{"formula": "tetragonal ZrAl3 (001)/tetragonal KN3 (112)", "xc": "r2SCAN+rVV10", "shortest distance across [Å]": 2.31, "interface dipole [eV]": 2.28}
{"formula": "Pm-3m Ni3Si(110) on Ia-3 Sc2O3(110)", "xc": "r2SCAN+rVV10", "remark": "this method failed a lab check: work of separation", "work of separation [J/m²]": 2.39}
{"formula": "a-SiO2/mostly crystalline HfO2 interface with a 50/50 Mo/Y mixed-oxide layer", "xc": "r²SCAN", "remark": "a learned potential made the glass", "threshold shift [V]": -0.226, "added thickness [Å]": 3.536, "energy per cation from its crystalline oxide [eV]": -0.295}
{"formula": "Pnma SrZnO2(001) on P63/mmc MoSe2(0001)", "xc": "r2SCAN+rVV10", "work of separation [J/m²]": 0.55, "shortest distance across [Å]": 2.99, "interface dipole [eV]": -0.26}